HSE06 predicts that a Li substitutional in diamond (carbon) (charge +1, spin 1, about C3v symmetry, nucleus: C with 4 C at 1.53 to 1.55 Å, 2.33 Å from the atom with the most spin, mean of 6 alike) (remark: may be spin-contaminated) has an isotropic ¹³C hyperfine coupling a of 15.1 MHz, an axial ¹³C hyperfine coupling b (A∥ = a + 2b) of 3.02 MHz, a net spin on the atom (in its Voronoi cell) of 0.044 electrons, a net s spin on the atom (in its PAW sphere) of 0.005 electrons and a net p spin on the atom (in its PAW sphere) of 0.029 electrons.
DD-PBE0 on HSE06 geometries predicts that a pair made of P at the C position and Sc at the Si position in 4H-carborundum (4H polytype, charge +1, spin 1/2, on the quasi-cubic site of C and the quasi-cubic site of Si, about Cs symmetry, nucleus: C with 3 Si at 1.83 to 1.85 Å and 1 Sc at 2.07 Å, 3.68 Å from the atom with the most spin, mean of 2 alike) (remark: rough, as it's sensitive to the k-mesh) has an isotropic ¹³C hyperfine coupling a of 1.75 MHz and an axial ¹³C hyperfine coupling b (A∥ = a + 2b) of 2.63 MHz.